Calculated properties

crystal  functional  energy relative to the starting structure [eV]
Si: the Si(001) surface with 3 Ge and 2 H added, and 1 Si removed, structure 57e1c3  Ours   (PBEsol)  0.68